Computed values

Within rev-vdW-DF2, the reaction ScCl3* + AlI2* → AlClI2* + ScCl2* on Al/Sc-terminated Al3Sc(111) (remark: the barrier may be too low, as DFT didn't follow the whole path) is found to have a length of the breaking Sc-Cl bond in the transition state of 2.91 Å, a forming Cl-Al bond distance at the TS of 2.51 Å, a rigid-slab imaginary frequency at the first-order saddle point, given as a positive number of 28 cm^-1, a transition-state net Bader charge of the adsorbate of -1.10 e and a ZPE(TS) − ZPE(reactant state) of -0.01 eV.